Simulation summary

According to DFT-HSE06, cubic TiRh₂In (space group Fm3̄m) has a V/N of 15.4 A^3/atom. At the DFT-r2SCAN level, orthorhombic RbBa₂TaO₅ (space group Immm) (remark: without LO-TO splitting) shows a highest Γ-point phonon frequency of 682 cm⁻¹. At the OFR2 level, tetragonal ScPtC₂ (space group P4/nmm) shows a V/N of 12.3 A^3/atom. At the DFT-HSE06 level, cubic MgHfIrAl (space group F4̄3m) (lattice parameters set to MgHfIrGa values) shows a lowest optical phonon frequency at Γ (imaginary shown as negative) of 115.1 cm⁻¹. At the r2SCAN+D3(BJ)-ATM level, rhombohedral LiTaS₃ (space group R3c) (remark: without LO-TO splitting) shows a highest Γ-point phonon frequency of 468 cm⁻¹. According to PET-OMAD-S (machine-learned potential), rhombohedral Sr₂AuO₂Br (space group R3̄m) has a G_VRH of 16.97 GPa, a Young's modulus (Voigt–Reuss–Hill average) of 45.78 GPa, a second-order elastic constant C11 of 81.03 GPa, a second-order elastic constant C12 of 43.97 GPa, a second-order elastic constant C13 of 30.68 GPa and a second-order elastic constant C33 of 82.06 GPa. At the DFT-HSE06 level, tetragonal Cd₂SeTe (space group I4̄2d) (under an applied pressure of 2 GPa) (remark: without LO-TO splitting) shows a highest Γ-point phonon frequency of 191 cm⁻¹. According to DFT-r2SCAN, monoclinic K₃RbAg₂Sb₂ (space group Pm) has an average high-frequency dielectric constant of 6.368 and an isotropically averaged refractive index n(λ → ∞) of 2.523. At the r2SCAN+rVV10 level, rhombohedral Ge₂STe (space group R3m) (under an applied pressure of 4 GPa) shows a V/N of 21.8 A^3/atom. At the DFT-HSE06 level, trigonal Sr₂CN₂F₂ (space group P3̄m1) (-1% strain applied along the [11̄00] axis) shows an average lateral strain of 0.287 %. According to r2SCAN+D4, tetragonal Cs₅AgBr₄ (space group I4/mmm) has a lowest optical phonon frequency at Γ (imaginary shown as negative) of 13.14 cm⁻¹, an average high-frequency dielectric constant of 2.921 and an isotropically averaged refractive index n(λ → ∞) of 1.709. At the HSE03 level, hexagonal RbCuS (space group P6₃/mmc) shows a calculated minimum direct band gap of 1.314 eV, a mh* (harmonic average over directions) of 0.362 m_0, a G_VRH of 25.66 GPa, a Young's modulus (Voigt–Reuss–Hill average) of 63.58 GPa, a second-order elastic constant C11 of 97.39 GPa and a second-order elastic constant C12 of 31.53 GPa. According to rVV10, monoclinic Pb₃Se₄ (space group C2/m) (remark: doubtful: it includes the strain energy of another functional's geometry) has a formation energy per atom of -0.31 eV/atom. At the optB88-vdW level, monoclinic Mg₂SnPb₃As₄ (space group Pm) (remark: doubtful: it includes the strain energy of another functional's geometry) shows a formation energy per atom of -0.22 eV/atom. According to MN15-L, orthorhombic HgP₂ (space group Pna2₁) (+0.75% strain applied along the [001] axis) has a calculated minimum direct band gap of 1.833 eV. At the DFT-r2SCAN level, tetragonal Na₃H₂At (space group I4/mmm) shows a formation energy per atom of -0.66 eV/atom. At the DFT-r2SCAN level, NiGa2Se4 (space group P-42m) (remark: doubtful: the run may have ended in a false, metastable or unconverged electronic or spin state; without LO-TO splitting) shows a highest Γ-point phonon frequency of 273 cm⁻¹. At the DFT-PBEsol level, tetragonal Bi₂O₂Se (space group I4/mmm) (+1.5% [001] uniaxial strain, lateral dimensions fixed) shows an E_strained − E_unstrained of 1.338 meV/atom and a uniaxial stress (tension positive) of 1.818 GPa. At the DFT-PBEsol level, VPt5 (space group P4/mmm) shows a formation energy per atom of -0.27 eV/atom. According to DFT-HSE06, NbRuMo2 (space group Imm2) has a D(E) averaged from about 0.2 eV below to about 0.2 eV above EF of 0.661 states/eV per atom and a mean carrier speed at the Fermi energy of 5.223 10⁵ m/s. According to TM, CuZn2Al (space group I-4m2) has a V/N of 13.4 A^3/atom. According to GFN1-xTB (tight binding), tetragonal SnSi₇C₈ (space group P4̄m2) has a mh* (harmonic average over directions) of 0.823 m_0. According to DFT-PBEsol, hexagonal La₂O₃ (-1% strain applied along the [11̄00] axis) has a lowest optical phonon frequency at Γ (imaginary shown as negative) of 103.6 cm⁻¹, a Tr(κL)/3 at 300 K of 3.856 W m⁻¹ K⁻¹, a basal-plane (⊥ c) lattice thermal conductivity at T = 300 K of 3.975 W m⁻¹ K⁻¹, a phonon thermal conductivity along the c-axis at 300 K of 3.618 W m⁻¹ K⁻¹ and an average lattice thermal conductivity of the isotopically pure crystal at 300 K of 3.857 W m⁻¹ K⁻¹. At the LDA+SOC level, cubic PdIn (space group Pm3̄m) (+1.5% strain applied along the [111] axis) shows a D(E) averaged from about 0.2 eV below to about 0.2 eV above EF of 0.344 states/eV per atom, a mean carrier speed at the Fermi energy of 10.06 10⁵ m/s, an E_strained − E_unstrained of 1.591 meV/atom and a uniaxial stress (tension positive) of 2.212 GPa.